Computed values

Sr4Zr3TiO12 [P-1] by r2SCAN+rVV10 => holes' least distance to the next band, among the states near their edge 0.01 eV, hole mass in the lightest direction 2.54 mₑ, hole mass in the heaviest direction 5.32 mₑ, distance from the holes' edge to the other spin's 0.00 eV, holes' distance to the next band at their edge 0.11 eV